{"formula": "RaPtBiO6", "sg": "P312", "case": "neutral Pt(i) center, 27-atom cell, chemical potentials of the pure elements", "xc": "DFT (r2SCAN)", "ΔE_f [eV]": 2.49}
{"formula": "Sc4AgZn5(110)", "sg": "P4/mmm", "case": "t_film = 9.3 Å", "xc": "DFT (PBEsol)", "near-Fermi-level density of states (DOS, window half-width ≈ 0.2 eV) [states/eV per atom]": 0.884}
{"formula": "A15 Mo3Ge", "sg": "Pm-3n", "case": "Ni(Ge) center, with 12.5% nickel", "xc": "r2SCAN+SOC", "near-Fermi-level density of states (DOS, window half-width ≈ 0.4 eV) [states/eV per atom]": 0.490}
{"formula": "Au2Ag7Sn3", "sg": "Amm2", "xc": "DFT (r2SCAN)", "remark": "doubtful", "near-Fermi-level density of states (DOS, window half-width ≈ 0.4 eV) [states/eV per atom]": 0.297}
{"formula": "Sc2CrO6", "sg": "I-42m", "xc": "hybrid DFT (HSE06)", "lowest photon energy hν with α ≥ 10 μm⁻¹ [eV]": 3.764, "reflectance at 589 nm [%]": 16.71, "RI at 589 nm": 2.383, "extinction coefficient at 589 nm": 0.000, "RI at 193 nm": 2.198, "extinction coefficient at 193 nm": 0.946}
{"formula": "CrRh3(11-20)", "sg": "P-6m2", "case": "t_film = 8.0 Å", "xc": "HSE03", "calculated band gap [eV]": 0.00}
{"formula": "ZrTiCu2Si4", "sg": "P4mm", "case": "neutral Si interstitial, 32-atom cell", "xc": "DFT (r2SCAN)", "near-Fermi-level density of states (DOS, window half-width ≈ 0.4 eV) [states/eV per atom]": 0.221}
{"formula": "Ca2Pd2Bi(100)", "sg": "C2/c", "case": "t_film = 14.6 Å", "xc": "DFT (r2SCAN)", "near-Fermi-level density of states (DOS, window half-width ≈ 0.2 eV) [states/eV per atom]": 0.274}
{"formula": "TlSnGaF6", "sg": "P3", "case": "Pb substituting for Sn, 1 in 6", "xc": "DFT (LDA)", "remark": "doubtful: it includes the strain energy of another functional's geometry", "energy of substitution [eV]": -0.38}
{"formula": "AuInSn", "sg": "F-43m", "xc": "PET-OMat-S (machine-learned potential)", "softest optical mode frequency at q = 0 (negative if unstable) [cm^-1]": 100.5}
{"formula": "Zr3Ta4C7", "sg": "Cm", "xc": "BEEF-vdW", "near-Fermi-level density of states (DOS, window half-width ≈ 0.4 eV) [states/eV per atom]": 0.277}
{"formula": "YInSe2", "sg": "R3m", "case": "neutral In(Se) center (3-fold site), supercell of 28 atoms", "xc": "hybrid DFT (HSE06)", "remark": "doubtful: a label or description may not fit the structure that was computed", "calculated largest spacing between adjacent energy levels near the Fermi level [eV]": 0.607}
{"formula": "Cd2Zn3O5", "sg": "Imm2", "case": "Ag(Cd) center, sublattice concentration 1/6", "xc": "MACE-MPA-0 (machine-learned potential)", "energy of substitution [eV]": 2.35}
{"formula": "Fe4GaAl5", "sg": "P4/mmm", "case": "In(Ga) center, sublattice concentration 1/4", "xc": "DFT (PBEsol)", "remark": "doubtful", "net spin magnetic moment per cell [Bohr magnetons]": 7.042}
{"formula": "PtPdGe4", "sg": "R-3m", "case": "neutral Ge-on-Pd antisite, 24-atom cell, from the pure elements", "xc": "MACE-MPA-0 (machine-learned potential)", "ΔE_f [eV]": 1.72}
{"formula": "Be2Zn3S3Se2", "sg": "R3m", "case": "neutral V(Zn) center (next to 3 S and 1 Se), supercell of 70 atoms", "xc": "DFT (PBEsol)", "remark": "doubtful: the moment doesn't fit the electron count, so bands are partly filled on this k-mesh", "net spin magnetic moment per cell [Bohr magnetons]": 0.999, "largest on-site spin moment [Bohr magnetons]": 0.071}